DFT results

Q: What does PBEsol on HSE06 geometries give for Sc_{Hf} in monoclinic HfO₂ (P2₁/c) (charge +1, spin 1, about C1 symmetry, nucleus: Hf with 7 O at 2.04 to 2.24 Å, 2.16 Å from the atom with the most spin) (remark: a lower, rearranged state exists)?
A: The net spin on the atom (in its Voronoi cell) is -0.009 electrons.

Task: estimate the r²SCAN on HSE06 geometries result for Re on Si's site in 4H-SiC (P63mc) (4H polytype, charge +2, spin 1/2, on the quasi-cubic site of Si, about C1 symmetry, nucleus: Si with 4 C at 1.86 to 1.93 Å, 3.11 Å from the atom with the most spin).
Answer: net spin on the atom (in its Voronoi cell) 0.015 electrons